## BaTh2P3 (space group P63/mmc, hexagonal)
r2SCAN+rVV10 results
volume: 27.9 Å3/atom

## C14H8Cl4N2OS (space group P-1)
r2SCAN+rVV10 results
Vzz at the O nucleus: 16.9 ×10²¹ V/m²
O quadrupolar asymmetry parameter ηQ: 0.64
modulus of the oxygen nuclear quadrupole coupling e²Qq/h: 10.5 MHz
position of the highest-frequency peak in the oxygen NQR spectrum: 2.94 MHz
Vzz at the S nucleus: -17.6 ×10²¹ V/m²
S quadrupolar asymmetry parameter ηQ: 0.14

## BaMgGe (space group P63/mmc, hexagonal)
r²SCAN results
effective hole mass parallel to the ab plane: 0.22 m_e
effective hole mass along the crystallographic c axis: 0.65 m_e

## Co2Sn3 (space group C2/c, monoclinic)
r²SCAN results
density of states at the Fermi level with spin-orbit coupling: 0.34 per eV per atom

## Mn2CuAl (space group P4mm)
r²SCAN results
shortest Cu–Al bond length: 2.56 Å
Mn–Mn nearest-neighbor distance: 2.57 Å

## CaAgSn2 (space group I4/mmm, tetragonal)
r²SCAN results
elastic stiffness C11: 92.7 GPa
elastic stiffness C12: 26.2 GPa
elastic stiffness C13: 44.3 GPa
elastic stiffness C33: 65.7 GPa
elastic stiffness C44: 31.7 GPa
elastic stiffness C66: 18.5 GPa

## Pb6Sb2O13 (space group Imm2, orthorhombic)
r²SCAN results
average Bader charge of Pb: 1.66 e
average Bader charge of Sb: 3.07 e
average Bader charge of O: -1.24 e

## YAuP2 (space group P4/nmm, tetragonal)
r²SCAN results
Vzz at the Y nucleus: 2.69 ×10²¹ V/m²
Y quadrupolar asymmetry parameter ηQ: 0.00

## Mo3MnB4 (space group Pmm2)
r²SCAN results
plasma energy ħω_p: 4.53 eV
rms electron group velocity at EF: 5.03 ×10⁵ m/s
figure of merit ρ0λ: 12.9 ×10⁻¹⁶ Ω m²
ωp,min: 3.93 eV
maximum plasma energy ħω_p: 5.29 eV
best-axis ρλ: 8.96 ×10⁻¹⁶ Ω m²

## Ca3PtAg2 (space group Cmmm)
r²SCAN results
ε″ (interband, 3 eV): 4.8
ε″ (interband, 5 eV): 4.3

## TbPd2Ge2 (space group I4/mmm, tetragonal)
r²SCAN results
average Bader charge of Tb: 1.68 e
average Bader charge of Pd: -0.61 e
average Bader charge of Ge: -0.23 e

## Ti2BiS (space group R-3m, rhombohedral)
r²SCAN results
width of the hyperbolic region: 0.00 eV
mean ε2 over 800–2500 nm (interband only, no Drude term): 39

## TaNbWMo (space group P4mm, tetragonal)
r²SCAN results
ΔEf: -0.12 eV atom⁻¹

## Pb2PoI2 (space group R-3m)
r2SCAN+rVV10 shifted to the HSE06 gap results
ordinary-ray index of refraction at a wavelength of 589 nm: 4.24
RI at 589 nm (along c): 3.88

## CaRhAl (space group Pbcm, orthorhombic)
r²SCAN results
Vzz at the Al nucleus: -2.53 ×10²¹ V/m²
Al quadrupolar asymmetry parameter ηQ: 0.65
modulus of the aluminum nuclear quadrupole coupling e²Qq/h: 8.97 MHz
position of the highest-frequency peak in the aluminum NQR spectrum: 2.52 MHz

## Ba2NiCuSb2 (space group P-6m2, hexagonal)
r2SCAN+rVV10 results
Sb 5s PDOS per atom integrated over occupied states: 1.7
EF-referenced center of mass of the occupied Sb 5s partial DOS: -9.13 eV
Sb 5p PDOS per atom integrated over occupied states: 4.5
EF-referenced center of mass of the occupied Sb 5p partial DOS: -2.32 eV